DFT results

When an O atom (bonded to 1 In, 1 Ga and 2 Zn; to 1 In, 1 Ga and 1 Zn without the defect; 3.07 Å from the defect) at interstitial H (charge -1; as H on metal; nearest metals Ga at 1.7 Å, Zn at 1.7 Å, Ga at 3.0 Å, In at 3.3 Å and Ga at 3.4 Å) in amorphous InGaZnO4 is calculated with r2SCAN (remark: not checked against measurements; a learned potential made the glass; the structure isn't a minimum in HSE06; usually not the lowest form at this charge; without the cell's charged background, about 0.2 eV higher per unit of positive charge; with the core hole its sign may differ), the O 1s binding energy shift in the initial-state approximation, relative to the O mean in the pristine film is 0.59 eV and the O 1s binding energy shift without final-state effects, relative to the same atom in the absence of the defect is 0.32 eV.